crystal, method, remark, computed Tauc gap [eV], index of refraction (n) for 633 nm light
a-Al0.53Ca0.47O1.27, r²SCAN with HSE06's shift, a learned potential made the glass, 5.23, 1.705